Calculations on cubic LiScPb (space group F$\bar{4}$3m) with HSE06 yield an average volume per atom of 25.6 A^3/atom.